Simulation summary

Crystal; Space group; System; Functional; Remark; Result
reaction Ni(tmeda)* → Ni(CH3N(CH3)CH2CHN(CH3)CH3)* + H* on Al/Ni-terminated NiAl(110); -; tmeda: tetramethylethylenediamine; RPBE//rev-vdW-DF2; this method puts whole depositions too far uphill; reaction energy for separately adsorbed reactants and products 0.57 eV
gas-phase ion-pair formation e⁻ + tBuCl → CH3CCl(CH2)CH3⁺ (rearranged) + H⁻ + e⁻; -; parent molecule: tert-butyl chloride; ωB97M-V//ωB97X-D3(BJ); not checked against measurements; thermochemical threshold E_th(0 K) 10.45 eV
IGZO (InGaZnO4); P2/m; Li on the Zn site (Li_Zn), Ga and Zn ordered in rows, charge 0, spin 1/2, about C1 symmetry, nucleus: O with 2 Ga at 1.86 to 2.12 Å and 2 Zn at 2.03 to 2.04 Å, 2.64 Å from the atom with the most spin; HSE06; -; net p-electron spin within the atom's projector augmented-wave sphere 0.047 electrons
hexagonal boron nitride; -; complex formed by a H interstitial defect and antisite B on the N sublattice (H_i–B_N), at the measured lattice, charge +1, Cs symmetry; HSE06; -; ⟨d(H–B)⟩ (defect H, 2 neighbors, 96-site cell, 1 k-point) 1.281 Å